Simulation summary

CH₃CHCH₂ adsorbed on the silicon-terminated (021) face of the C49 polymorph of TiSi₂ (a axis shortest, b axis longest); optB88-vdW//rev-vdW-DF2 (remark: the same calculation in rev-vdW-DF2 missed its lab check); adsorption energy E_ads (negative = bound): -1.09 eV; formation energy relative to CH₄(g) and H₂(g): 1.71 eV
clean c-TaN(100) with a distorted structure, N atom (bonded to N, and to Ta of the surface) of intact adsorbed N2O, coverage 0.65 per nm²; r²SCAN on r²SCAN+rVV10 geometries (remark: the thin slab distorts; the surface is metastable, as it has a lower form; at best metastable, as a reacted form is lower); ground-state QTAIM charge of N: -0.67 e; Bader charge of N with the core hole (hole charge included): -0.73 e; adsorbate's uptake of Bader electrons in response to core ionisation (overstates the charge transfer): 0.89
electron-induced loss of a singly charged bromine cation from gas-phase VOBr₂ leaving neutral VOBr and 2 free electrons; r²SCAN-D4//ωB97X-D3(BJ) (remark: not checked against measurements); reaction threshold energy from thermochemistry at 0 K: 15.70 eV
adsorbed BH₃ on Mo(111); optB88-vdW//rev-vdW-DF2 (remark: the same calculation in rev-vdW-DF2 missed its lab check on binding energies); G_ads (harmonic), 10 Pa, 200 °C: -1.47 eV; G_ads (harmonic), 10 Pa, 300 °C: -1.22 eV; G_ads (harmonic), 10 Pa, 400 °C: -0.98 eV
hexagonal La₂O₃, Zr_La, net spin 0 μB at charge +1 and 1 μB at charge 0, in a metastable form at charge +1; DD-r²SCAN (remark: such values missed their lab check); vertical photoionisation energy for electron release from charge state 0: 1.97 eV
SrNi3Ge2 [P63/mmc]; TASK (remark: not checked against measurements); ballistic conductance per unit area across the (0001) plane: 0.124 ×10¹⁵ S/m²; ballistic conductance per unit area across the (101̄0) plane: 0.717 ×10¹⁵ S/m²; ballistic conductance per unit area across the (112̄0) plane: 0.698 ×10¹⁵ S/m²; ballistic conductance per unit area across the (101̄1) plane: 0.698 ×10¹⁵ S/m²; ballistic conductance per area, mean over all planes: 0.565 ×10¹⁵ S/m²
interstitial hydrogen in amorphous indium gallium zinc oxide (In:Ga:Zn = 1:1:2), charge +1, as a hydroxyl whose O is bonded to In at 2.18 Å, In at 2.19 Å, with the next O 2.43 Å from H; r2SCAN meta-GGA (remark: a learned potential made the glass; this method's wavenumbers just missed their lab check); O-H stretching mode frequency (harmonic): 3674 cm-1; r(O–H): 0.970 Å; Bader charge of the hydrogen atom: 0.58 e
GaAs [#216], C_Ga at the Ga core of the 30° Shockley partial dislocation, Burgers vector 1/6⟨112⟩, line along ⟨110⟩, glide plane (111), core structure: glide set, with its core atoms paired along the line, one defect per 16.0 Å of line; HSE06 on r²SCAN geometries (remark: the same calculation in r2SCAN missed its lab check in Si); defect–dislocation binding energy for q = 0, positive for attraction: 1.47 eV